[rev-vdW-DF2] trigonal Se [P3121]: energy relative to the C2/m structure = -126.3 meV/atom
[PBEsol] Cs2SnGeBr6 [P4/m], +1.6% biaxial strain in the (100) plane: volume = 35.9 Å³/atom